Hf1 Mg1 N2 in R$\bar{3}$m, phosphorus substitutional on nitrogen, sublattice concentration 1/14 by PBE0 -> computed widest DOS gap near the Fermi level E$_F$ 2.489 eV, computed E$_{gap}$ (HOMO-LUMO) 2.489 eV
Ti5Zn4Al in P4/mmm by PBEsol -> frequency of the lowest Γ-point optical mode (negative values denote imaginary frequencies) 71.79 1/cm
Cl1 Fe1 O4 W1 in P4/nmm, 2D slab, 2-layer by HISS (remark: not the ground state) -> net magnetic moment μ 0.7 μB/atom
Ru1 V2 in I4/mmm, palladium substitutional on ruthenium, sublattice concentration 1/9 by MACE-MPA-0 (machine-learned potential) -> ΔE$_{sub}$ 1.2 eV
Ge1 Pt1 Zr2(010) surface in P2$_1$/m, 3.9-Å-thick slab by LDA -> workfunction 3.8 eV
Cd3Zn2SeTe4 in Imm2 by PBEsol -> bulk modulus 47 GPa
Au3 Ba2 Ga3 Sr1 Zn6 in Fmm2 by HISS -> DOS near E$_F$ (about ±0.4 eV) 0.387 states/eV per atom
Ta7In in Cmmm, Hg substituting for In, 16.7% Hg by HSE06 -> DOS near E$_F$ (about ±0.4 eV) 0.645 states/eV per atom
rhombohedral samarium oxyfluoride by HISS -> maximum site-projected spin moment 4.921 μB
Ge1 Ir1 La1 in P6$_3$/mmc, neutral iridium-on-germanium antisite, relative to the pure elements, supercell of 24 atoms by PBEsol -> formation energy 1.1 eV
Fe2 Ir5 Ni2, slab model of the (001) surface, ca. 11 Å thick, in the ordered crystal's own setting, outermost Fe sites occupied by Ru by rev-vdW-DF2 -> DOS near E$_F$ (about ±0.2 eV) 1.310 states/eV per atom, spin polarization near the Fermi level 2.01 %, maximum site-projected spin moment 2.273 μB
Mg2 Mn1 Rh3 in P4/mmm by N12 -> DOS near E$_F$ (about ±0.4 eV) 0.794 states/eV per atom, maximum site-projected spin moment 3.237 μB
F5 O1 Sn2 in C2/m, selenium substitutional on oxygen, sublattice concentration 1/4 by PBEsol -> ΔE$_{sub}$ 3.4 eV
Hf2 Rh3 Y1(110) surface in P4/mmm, 9.1-Å-thick slab by HISS -> computed VBM–CBM gap 0.0 eV
B2 Co9 Ge4 in I$\bar{4}$2m by PBEsol+DMFT -> largest lasting magnetic moment of any d shell in the paramagnetic regime 0.283 μB, largest instantaneous d-shell magnetic moment 1.427 μB
Ge1 Ni5(100) surface in Cmmm, 3.5-Å-thick slab by SevenNet-0 (machine-learned potential) -> surface energy 1.8 J/m^2
Ge1 O3 Sn1 in P2$_1$/c, 2D slab, 1L nanosheet by rVV10 -> cleavage energy E$_{cl}$ 0.3 J/m^2
ordered TiPdNiIn$_{0.5}$Al$_{0.5}$ in P$\bar{4}$m2, neutral vacancy on the titanium sublattice (8-fold site), 32-atom simulation cell by PBEsol -> DOS near E$_F$ (about ±0.4 eV) 0.741 states/eV per atom
YbVO4 in I41/amd, (100) surface, 7.0 Å film by PBEsol (remark: 4f levels left out) -> electron affinity 4.4 eV
Ag1 Mg4 Sr1 Zn2 in R$\bar{3}$m, cadmium substitutional on silver, with 14.3% cadmium by r²SCAN-L -> DOS near E$_F$ (about ±0.4 eV) 0.441 states/eV per atom
Pt1 Ta1 in P4/nmm, neutral vacancy on the tantalum sublattice, Pt-rich environment, 32 atoms per supercell by SevenNet-0 (machine-learned potential) -> formation energy 1.1 eV
HfZr2Rh3 in Immm, (010) surface, 8.7 Å film by SCAN+rVV10 -> DOS near E$_F$ (about ±0.2 eV) 0.771 states/eV per atom
Heusler MnCo$_2$Ge, iron substitutional on cobalt, sublattice concentration 1/16 by PBEsol+DMFT -> largest lasting magnetic moment of any d shell in the paramagnetic regime 3.374 μB, largest instantaneous d-shell magnetic moment 3.559 μB
ordered YGa$_{0.75}$Al$_{0.25}$ in Pmm2 by HSE06 -> DOS near E$_F$ (about ±0.4 eV) 0.576 states/eV per atom